Crystal & Symmetry & System & Functional & Remark & Pair interaction energy (negative = attractive) [eV] \\
\hline
Ga$_{9}$Ag$_{3}$Au$_{10}$In$_{2}$La$_{6}$ & P2 & far configuration & HSE03 & doubtful: it includes the strain energy of another functional's geometry & 0.149 \\
MoNb$_{5}$Ta$_{2}$AsP$_{7}$ & Cm & middle dopant pair & optB86b-vdW & doubtful: it includes the strain energy of another functional's geometry & 0.005 \\